First-principles data

gadolinium phosphide (GdP), slab model of the (001) surface, ≈8 Å thick, Gd → Zr substitution at the outermost Gd sites | PBEsol | average nearest-neighbor distance 2.643 Å | out-of-plane distance between the outermost atoms 5.607 Å | nearest-neighbor distance between a substituted site and the rest of the film 2.482 Å